Simulation summary

r2SCAN+rVV10 predicts that C22H14BrN3 (Cc) has a Br 4p electron count per atom (filled states) of 5.0 and an occupied Br 4p band center relative to the valence band maximum of -2.55 eV.
r2SCAN+rVV10 gives LiAgHgI4 (I-4) an Ag 4d electron count per atom (filled states) of 9.9, an occupied Ag 4d band center relative to the valence band maximum of -2.61 eV, a Hg 5d electron count per atom (filled states) of 10, an occupied Hg 5d band center relative to the valence band maximum of -6.31 eV, an I 5p electron count per atom (filled states) of 5.5 and an occupied I 5p band center relative to the valence band maximum of -1.79 eV.
r2SCAN gives dichromium boride (Cr2B) (Pnma) a Cr 3d electron count per atom (filled states) of 5.1, an EF-referenced center of mass of the occupied Cr 3d partial DOS of -2.77 eV, a B 2p electron count per atom (filled states) of 2.6 and an EF-referenced center of mass of the occupied B 2p partial DOS of -4.08 eV.
r2SCAN gives BaSn2F11 (Cmmm) a Ba 5p electron count per atom (filled states) of 5.9, an occupied Ba 5p band center relative to the valence band maximum of -8.00 eV, a Sn 5s electron count per atom (filled states) of 0.5, an occupied Sn 5s band center relative to the valence band maximum of -5.45 eV, a Sn 5p electron count per atom (filled states) of 0.6 and an occupied Sn 5p band center relative to the valence band maximum of -2.97 eV.
r2SCAN gives LaIrPtSn2 (P4/nmm) a Pt 5d electron count per atom (filled states) of 9.1, an EF-referenced center of mass of the occupied Pt 5d partial DOS of -3.31 eV, a Sn 5s electron count per atom (filled states) of 1.3, an EF-referenced center of mass of the occupied Sn 5s partial DOS of -7.95 eV, a Sn 5p electron count per atom (filled states) of 2.6 and an EF-referenced center of mass of the occupied Sn 5p partial DOS of -3.36 eV.
r2SCAN predicts that Eu2Pt3Si5 (Ibam) has a Si 3p electron count per atom (filled states) of 2.7 and an EF-referenced center of mass of the occupied Si 3p partial DOS of -4.09 eV.
r2SCAN gives Ti4CoGe (P4/mcc) a Ti 3d electron count per atom (filled states) of 2.9, an EF-referenced center of mass of the occupied Ti 3d partial DOS of -1.42 eV, a Co 3d electron count per atom (filled states) of 7.9, an EF-referenced center of mass of the occupied Co 3d partial DOS of -2.25 eV, a Ge 4s electron count per atom (filled states) of 1.4 and an EF-referenced center of mass of the occupied Ge 4s partial DOS of -9.14 eV.
r2SCAN predicts that GdPdSb2 (P4/nmm) has a Gd 5d electron count per atom (filled states) of 2.2, an EF-referenced center of mass of the occupied Gd 5d partial DOS of -2.73 eV, a Gd 4f electron count per atom (filled states) of 7.1, an EF-referenced center of mass of the occupied Gd 4f partial DOS of -5.70 eV, a Pd 4d electron count per atom (filled states) of 9.4 and an EF-referenced center of mass of the occupied Pd 4d partial DOS of -3.30 eV.